First-principles data

r2SCAN gives LiPdO2 (C2/m, No. 12) a formation energy from the elements of -1.07 eV/atom.
r2SCAN+rVV10 predicts that LaTiSbO (P4/nmm, No. 129) has a formation energy from the elements of -2.08 eV/atom.
r2SCAN gives Ce2Co5B2 (R-3m, No. 166) a formation energy from the elements of -0.30 eV/atom.
PBE gives ordered NaBr0.5Cl0.5 (R-3m, No. 166) a formation energy from the elements of -1.71 eV/atom.